Formula	Space group	Theory	Remark	Energy of mixing from Y2O and Y2N in the I41/amd structure [meV/atom]
orthorhombic Y8ON3	C222	optPBE-vdW	doubtful: it includes the strain energy of another functional's geometry	-12.39